First-principles data

intermetallic Mn₇Sn [Fm3̄m, cubic] was studied in DFT-LDA, where its density of states within about 0.2 eV of the Fermi level equals 1.590 states/eV per atom, its spin polarisation near the Fermi level equals -17.74 % and its largest spin moment on one atom equals 3.381 μB.
intermetallic La₂Li₃AlGa₄ [P4̄m2, tetragonal] was studied in PET-OMat-S (machine-learned potential) (remark: without LO-TO splitting), where its top optical phonon equals 407 cm⁻¹.
Within revTPSS, RbNiO6I [P312] (at 3 GPa) (remark: doubtful) is found to have a hole mass (harmonic mean over directions) of 3.886 m_e.
Within r2SCAN meta-GGA, lead mercury sulfide (PbHg₃S₄) [P4̄3m, cubic] is found to have a hole mass (harmonic mean over directions) of 1.423 m_e, a shear modulus (Hill average) of 4.56 GPa, a Young's modulus (Hill average) of 13.29 GPa, an elastic constant C11 of 59.52 GPa and an elastic constant C12 of 47.82 GPa.
CsGeSb [P6₃mc, hexagonal] (in the unit cell of CsSnSb) was studied in r2SCAN meta-GGA, where its elastic constant C44 equals 11.12 GPa, its Poisson's ratio (Hill average) equals 0.179, its longitudinal speed of sound in a polycrystal equals 2.606 km/s, its transverse speed of sound in a polycrystal equals 1.630 km/s and its elastic Debye temperature equals 153.8 K.
Within DFT (PBEsol), indium scandium selenide (InScSe₂) [C2/m, monoclinic] (remark: doubtful: it relaxed to a cell whose proportions differ from the given one's by over 8%) is found to have a density of states within about 0.4 eV of the Fermi level of 0.121 states/eV per atom.
Within DFT (PBEsol), NaCa3Ta4N8 [R-3m] (+0.75% uniaxial strain along [11-20]) is found to have a density of states within about 0.4 eV of the Fermi level of 0.293 states/eV per atom, an energy relative to the unstrained cell of 0.747 meV/atom and a uniaxial stress, positive in tension of 2.850 GPa.
Within DFT (PBEsol), iron palladium nickel nitride (FePdNi₂N) [P4/mmm, tetragonal] is found to have a density of states within about 0.2 eV of the Fermi level of 0.873 states/eV per atom, a spin polarisation near the Fermi level of -44.92 % and a largest spin moment on one atom of 2.693 μB.
Within r2SCAN meta-GGA, NiAl4 [P3121] is found to have a density of 3.551 g/cm³, a mean distance to the nearest neighbour of 2.386 Å, a lattice constant a of 6.041 Å, a lattice constant c of 7.396 Å and a mean distance from the Al site to its first shell of neighbours of 2.609 Å.
intermetallic Nb₃Ti₂Mo₂ [R3̄m, rhombohedral] was studied in HSE06 hybrid DFT, where its volume equals 17 Å³ per atom.
NbSiSe [P4/nmm, tetragonal] ((001) biaxial strain, ε = -1.6%) was studied in PBEsol+DMFT, where its calculated band gap equals 0.0 eV.
Within r2SCAN meta-GGA, TiWRu₃Co₂Ni [I2₁2₁2₁, orthorhombic] (external pressure of 8 GPa) is found to have a calculated band gap of 0.0 eV.